| Crystal | Symmetry | System | Theory | Work function [eV] |
|---|---|---|---|---|
| gadolinium platinum silicide (GdPt2Si2) | P4/nmm | (100) surface, 8.3 Å film | HSEsol | 4.37 |